Computed values

With HSE12+SOC, we obtain for Sr₂Mg₂Au₂Si₃Ge (#5) a density of states within about 0.4 eV of the Fermi level of 0.187 states/eV per atom and an energy of mixing from SrMgAuSi2 and SrMgAuGe2 in the I-4m2 structure of -0.741 meV/atom.
Calculations on Al₂MoNi (#65) with DFT-r2SCAN yield a density of states within about 0.4 eV of the Fermi level of 0.536 states/eV per atom and a highest zone-centre vibration of the computed cell of 351.1 cm⁻¹.
With OFR2, we obtain for MgScCo₄ (#216) a density of states within about 0.4 eV of the Fermi level of 1.001 states/eV per atom, a spin polarisation near the Fermi level of -57.60 % and a largest spin moment on one atom of 1.381 μB.
With DFT (LDA), we obtain for Ga₄Al₂N₅Sb (#156) a density of states within about 0.4 eV of the Fermi level of 0.098 states/eV per atom.
Calculations on CaMgScWO₆ (#8) with HSE12+SOC yield a density of states within about 0.4 eV of the Fermi level of 0.197 states/eV per atom and an energy of mixing from Ca2ScWO6 and Mg2ScWO6 in the C2/m structure of 14.72 meV/atom.
Calculations on cobalt digermanide (CoGe₂) (#64) (-1.5% biaxial strain in the (100) plane) with vdW-DF3-opt2 yield a density of states within about 0.4 eV of the Fermi level of 0.439 states/eV per atom.
Calculations on A15 Nb₃Pt (#223) with DFT-PBEsol yield a density of states within about 0.4 eV of the Fermi level of 1.087 states/eV per atom.
With optB88-vdW, we obtain for La2Y2PSbBi2 (P2/m) a density of states within about 0.4 eV of the Fermi level of 0.206 states/eV per atom.
With DFT-HSE06, we obtain for Hf₃Rh₃Ni₂B (#189) a density of states within about 0.4 eV of the Fermi level of 0.255 states/eV per atom.
Calculations on WCdAl₂ (#139) with optB88-vdW yield a density of states within about 0.4 eV of the Fermi level of 0.203 states/eV per atom.
Calculations on ZrTi2Pd3Zn6 (Imm2) with DFT-PBEsol yield a density of states within about 0.4 eV of the Fermi level of 0.466 states/eV per atom, a shear modulus (Hill average) of 36.28 GPa, a Young's modulus (Hill average) of 100.4 GPa, a highest zone-centre vibration of the computed cell of 262.7 cm⁻¹, an energy of mixing from TiPdZn2 and ZrPdZn2 in the F-43m structure of 1.866 meV/atom and a Poisson's ratio (Hill average) of 0.383.
Calculations on Lu₂ScS₄ (#8) with BEEF-vdW yield a density of states within about 0.4 eV of the Fermi level of 0.299 states/eV per atom.
Calculations on TaHf₂AlB₈ (#191) (on the lattice of TaNb2AlB8) with DFT-r2SCAN yield a density of states within about 0.4 eV of the Fermi level of 0.161 states/eV per atom.
Calculations on Ti₂NbCoIr₂Al₆ (#38) with DFT-PBEsol yield a density of states within about 0.4 eV of the Fermi level of 0.508 states/eV per atom, a shear modulus (Hill average) of 92.86 GPa, a Young's modulus (Hill average) of 234.5 GPa, a highest zone-centre vibration of the computed cell of 383.8 cm⁻¹, an energy of mixing from Ti3CoIr2Al6 and Nb3CoIr2Al6 in the Cmmm structure of -11.24 meV/atom and a Poisson's ratio (Hill average) of 0.262.
Calculations on LaSnP₂ (#123) with DFT-r2SCAN (remark: doubtful) yield a density of states within about 0.4 eV of the Fermi level of 0.345 states/eV per atom.
With DFT-PBEsol, we obtain for Sc₄BiSb₃Se₄ (#107) a density of states within about 0.4 eV of the Fermi level of 0.437 states/eV per atom, a shear modulus (Hill average) of 38.44 GPa, a Young's modulus (Hill average) of 94.87 GPa, a highest zone-centre vibration of the computed cell of 251.4 cm⁻¹, an energy of mixing from ScSbSe and ScBiSe in the P4/nmm structure of 2.204 meV/atom and a Poisson's ratio (Hill average) of 0.234.